Computed values

Formula & System & Method & Remark & Result \\
\hline
Fm-3m PbS(110) on Fd-3m La2Zr2O7(110) & - & r²SCAN+rVV10 with HSE06 band edges & - & band offset VBM(PbS) − VBM(La$_{2}$Zr$_{2}$O$_{7}$) 2.22 eV \\
cubic ZnTe(100) grown on chalcopyrite CuAlTe$_{2}$(001), fit 3 & - & r²SCAN+rVV10 with dielectric-dependent hybrid r²SCAN band edges & not checked against measurements & band offset VBM(ZnTe) − VBM(CuAlTe$_{2}$) -0.36 eV; band offset CBM(ZnTe) − CBM(CuAlTe$_{2}$) -0.30 eV \\
Ni3Be on amorphous HfO2 & - & r²SCAN with HSE06 band edges & a learned potential made the glass; doubtful & p-type Schottky barrier 3.627 eV \\
rhombohedral MgPSe$_{3}$(0001) covered by tetragonal MoSi$_{2}$(101) & - & r²SCAN+rVV10 & this method failed a lab check: work of separation & work of separation W$_{sep}$ 0.44 J/m2 \\
4H SiC(11$\bar{2}$0) covered by cubic ZrB$_{12}$(100) & - & r²SCAN+rVV10 & - & shortest nearest-neighbour distance across the interface 1.60 Å; interfacial dipole -0.25 eV \\
t-ZrO$_{2}$(100) grown on chalcopyrite CaGeN$_{2}$(100) & - & r²SCAN+rVV10 with HSE06 band edges & - & band offset VBM(ZrO$_{2}$) − VBM(CaGeN$_{2}$) -1.89 eV; band offset CBM(ZrO$_{2}$) − CBM(CaGeN$_{2}$) -0.21 eV \\
trigonal ZrTe$_{2}$(0001) covered by oP$_{10}$-CrB$_{4}$(001) & - & r²SCAN+rVV10 & - & work of separation W$_{sep}$ 0.94 J/m2; shortest nearest-neighbour distance across the interface 2.40 Å; contact potential V$_{c}$ 0.00 eV \\
PtSn$_{4}$ in contact with ZnO(10$\bar{1}$0) & - & r2SCAN & - & interfacial energy 0.86 J/m2 \\
rhombohedral CdCN$_{2}$(01$\bar{1}$2) covered by cubic FeRh(110) & - & r²SCAN+rVV10 & this method failed a lab check: work of separation & work of separation W$_{sep}$ 1.15 J/m2 \\
monolayer PdSe2 on IrTe2 & - & r²SCAN+rVV10 with HSE06 band edges & this method failed a lab check: a barrier's change between two contacts, against spectra & n-type Schottky barrier 1.187 eV; p-type Schottky barrier 1.058 eV \\
In0.1875Ga0.8125As0.625Sb0.375/In0.375Ga0.625P0.375Sb0.625 on In0.75Ga0.25As(001) & - & HSE06+SOC & - & band offset VBM(In$_{0.1875}$Ga$_{0.8125}$As$_{0.625}$Sb$_{0.375}$) − VBM(In$_{0.375}$Ga$_{0.625}$P$_{0.375}$Sb$_{0.625}$) -0.029 eV; calculated energy gap of In$_{0.1875}$Ga$_{0.8125}$As$_{0.625}$Sb$_{0.375}$ 0.406 eV \\
Ir in contact with AlN(0001) & - & r²SCAN with HSE06 band edges & this method failed its lab check & n-type Schottky barrier 3.40 eV; p-type Schottky barrier 2.21 eV \\
Y in contact with β-Ga$_{2}$O$_{3}$(001) & - & r2SCAN & - & interfacial energy -6.40 J/m2 \\
orthorhombic Sr$_{2}$Sn(001) grown on hexagonal LaBr$_{3}$(10$\bar{1}$1) & - & r²SCAN+rVV10 with HSE06 band edges & - & band offset VBM(Sr$_{2}$Sn) − VBM(LaBr$_{3}$) 3.77 eV; band offset CBM(Sr$_{2}$Sn) − CBM(LaBr$_{3}$) -0.11 eV \\
orthorhombic SrCaSi(001) with a cubic Co$_{2}$MnSi(211) overlayer & - & r²SCAN+rVV10 with HSE06 band edges & this method failed a lab check: a barrier's change between two metals on one substrate & n-type Schottky barrier 0.51 eV; p-type Schottky barrier 0.33 eV \\
Bi substituting for Si at the C49-TiSi$_{2}$(131)/Si(111) interface & incorporated dose: 1.3x10^14 at/cm2 & HSE06 & an idealized interface; the same calculation in r2SCAN failed its lab check & energy on the substitutional site in the interior of Si relative to the main interface site 1.24 eV; energy difference ΔE (substitutional site in the 3rd Si atomic plane minus main interfacial site) 0.02 eV; energy difference ΔE for Si-site substitution in the first Si atomic layer, measured from the main interface site 0.00 eV; impurity energy on the silicon sublattice deep inside C49-TiSi$_{2}$, measured from the main interface site 2.42 eV \\